{"compound": "C15 Rh2La", "method": "PBEsol", "ρ(300 K) [μΩ·cm]": 27.7}